Computed values

Crystal  Symmetry  System  Theory  Remark  Result
Pb5S3Se2  Immm  -  GW (G0W0@PBE)  -  computed band gap 0.60 eV
BaIn2SnO6  R-3  -  SevenNet-0 (machine-learned potential)  -  bulk modulus 79 GPa
LuHBrI  P3m1  -  vdW-DF  doubtful: it includes the strain energy of another functional's geometry  formation energy -1.53 eV/atom
Y2FeCoGe4  P1  -  DFT (PBEsol)  doubtful: the cells may differ in a second way, such as a distortion that only some of them made, so their differences needn't come from the stated change  energy relative to the Amm2 order -15.17 meV/atom
NbCo2Al  P4/mmm  -  PET-OMat-S (machine-learned potential)  -  volume 12.9 Å³/atom
Al8P7As  Fmm2  -  MS0  -  electron effective mass 0.33 m_e
Ca5P8  C2/m  -1% biaxial strain in the (001) plane  SevenNet-0 (machine-learned potential)  -  energy relative to the unstrained cell 1.296 meV/atom; mean in-plane stress, positive in tension -0.921 GPa
ScAlTa2O8  P2  -  DFT (PBEsol)  -  hole mass (harmonic mean over directions) 1.885 m_e; median energy of the optical transitions 7.907 eV
Sn3Te4  R-3m  -0.75% biaxial strain in the (0001) plane  hybrid DFT (HSE06)  -  computed band gap 0.00 eV
Nb3WC2N2  P3m1  -  DFT (r2SCAN)  -  density of states within about 0.2 eV of the Fermi level 0.218 states/eV per atom
K5H4F  R-3m  -  DFT (PBEsol)  -  formation energy -0.72 eV/atom
BaZn2Si2O7  Cmcm  -  DFT-LDA  -  hole mass (harmonic mean over directions) 2.547 m_e